Within LDA, a (11-20) film of Au2InSn (about 8 Å thick (on the ordered crystal's own axes), with Bi for the outermost In) is found to have a work function of 4.34 eV.
The (001) surface plane of Y2Pt (Pnma, No. 62) (13.1 Å thick film) was studied in PBEsol, where its work function equals 2.91 eV.
Within r2SCAN+D3(BJ)-ATM, the (001) surface plane of LaAuZn2 (Cmcm, No. 63) (13.5 Å thick film) is found to have a work function of 3.93 eV.
A film, in (101) orientation, of Sc2O (thickness of about 12 Å, with substitution of the outermost Sc by Lu) was studied in HISS+SOC, where its work function equals 3.29 eV.
Within r2SCAN+SOC, the (110) surface plane of Ca2PtPd (Fm-3m, No. 225) (9.7 Å thick film) is found to have a work function of 3.04 eV.
Within PBEsol, the (11-20) surface of MnPtGe (P-6m2) (10.6 Å film) is found to have a work function of 4.74 eV.
The (110) surface plane of NbCo4Al5 (P4/mmm, No. 123) (8.0 Å thick film) was studied in r2SCAN, where its work function equals 4.69 eV.
The (100) surface plane of YAuCuSi2 (I-4m2, No. 119) (8.1 Å thick film) was studied in HSE06, where its work function equals 4.05 eV.
Within r2SCAN, the (11-20) surface plane of Y4Ag2InGa (R-3m, No. 166) (12.8 Å thick film) is found to have a work function of 3.61 eV.
A film, in (110) orientation, of Y8RuCu2 (thickness ≈ 10 Å, indices referred to the ordered cell) was studied in HSE06, where its work function equals 2.98 eV.
Within vdW-DF3-opt1, the (001) surface plane of Mg2Rh (Cmcm, No. 63) (13.4 Å thick film) is found to have a work function of 3.64 eV.
Within PBEsol, the (11-20) surface plane of ScIn2AlN4 (R3m, No. 160) (7.9 Å thick film) is found to have a work function of 4.36 eV.
Within WC, the (010) surface of YSc4Hf (Amm2) (9.8 Å film) is found to have a work function of 3.10 eV.
Within PBEsol, the (100) surface plane of Nb8Ir (I4/mmm, No. 139) (9.7 Å thick film) is found to have a work function of 3.86 eV.
The (11-20) surface plane of Cu2SnP2 (P-3m1, No. 164) (5.7 Å thick film) was studied in r2SCAN, where its work function equals 4.64 eV.
A film, in (101) orientation, of Fe8N (with a thickness of about 8 Å) was studied in HSE06, where its work function equals 4.54 eV.
Within r2SCAN+rVV10, a 2D slab of NbF4 (I4/mmm, No. 139) (layer count 2) is found to have a work function of 5.20 eV.
Within HSE06, the (100) surface plane of SrScAs (P4/nmm, No. 129) (14.9 Å thick film) is found to have a work function of 3.13 eV.
Within HSE06, a film, in (001) orientation, of Ca4Sn2N (thickness ≈ 7 Å, indices referred to the ordered cell) is found to have a work function of 3.29 eV.
The (010) surface of Ti2Ta4Nb (P-1) (12.2 Å film) was studied in HSE12s, where its work function equals 4.02 eV.
Within PBEsol, the (110) surface plane of RuNi4Ga5 (P4/mmm, No. 123) (6.2 Å thick film) is found to have a work function of 4.82 eV.
Within r2SCAN, the (100) surface plane of LaRuNiAs2 (P4/nmm, No. 129) (4.2 Å thick film) is found to have a work function of 4.07 eV.
Within PBEsol, the (10-10) surface of Y3ZnAl2 (P-3m1) (4.4 Å film) is found to have a work function of 3.29 eV.
The (001) surface plane of PdNi2P (Cmcm, No. 63) (13.0 Å thick film) was studied in SCAN+rVV10, where its work function equals 4.23 eV.